DFT results

At the PET-OMAD-S+D3(BJ) (machine-learned potential) level, 3C-SiC shows an energy relative to the P3m1 phase of -2.42 meV per atom.